Computed values

| compound | space group | method | result |
|---|---|---|---|
| Fr₂PtCl₆ | Fm3̄m | r2SCAN+rVV10 | minimum Pt–Cl interatomic distance 2.34 Å; minimum Fr–Cl interatomic distance 3.65 Å |
| ScAgGa₂ | P4/mmm | r²SCAN | elastic tensor component C11 140 GPa; elastic tensor component C12 60.7 GPa; elastic tensor component C13 66.7 GPa; elastic tensor component C33 146 GPa; elastic tensor component C44 56.3 GPa; elastic tensor component C66 52.0 GPa |